DFT results

DD-RSH-CAM run on triclinic GaRbBr2Cl (P-1) finished: computed bandgap = 6.3 eV
HSE06 run on triclinic CaCl4 (P-1) finished: computed bandgap = 3.9 eV
CAM-B3LYP run on trigonal SrH2SeS (P3m1) finished: computed bandgap = 7.0 eV
HSE06 run on hexagonal GaAuO2 (P63/mmc) finished: computed bandgap = 1.1 eV
HSE06 run on orthorhombic AgK3Rb2O2Te (Pmm2), +2% (100) biaxial strain finished: computed bandgap = 2.5 eV
HSE06 run on trigonal AlBN2 (P3m1), under an applied pressure of 2.5 GPa finished: computed bandgap = 5.6 eV
revPBE0 run on Cd4Se3Te (P3m1) finished: computed bandgap = 1.7 eV
evGW@r²SCAN run on HfSnPtSe6 (Cm) finished: computed bandgap = 1.6 eV
r²SCAN+rVV10 run on orthorhombic Hf4N (Cmmm) finished: computed bandgap = 0.0 eV
vdW-DF3-opt2 run on trigonal HfSn2S2Se4 (P3m1) finished: computed bandgap = 0.4 eV
PBEsol+DMFT run on tetragonal In2Rh3Ti (P4/mmm) finished: computed bandgap = 0.0 eV
B3LYP run on tetragonal InTlCuAgSe4 (I-4) finished: computed bandgap = 0.4 eV
GLLB-SC run on tetragonal CaSiAs2 (I-42d) finished: computed bandgap = 1.9 eV
HSE06 run on orthorhombic ZrCd2O4 (Pbam) finished: computed bandgap = 3.0 eV
HISS run on cubic ZnNiY2 (Fm-3m) finished: computed bandgap = 0.0 eV
DSH run on orthorhombic BiSbOS2 (Ima2) finished: computed bandgap = 1.5 eV